[DFT (LDA)] Sc2LuAlO6 (space group P-6m2), 16 GPa: hole effective mass (harmonic mean over directions) = 1.488 m_0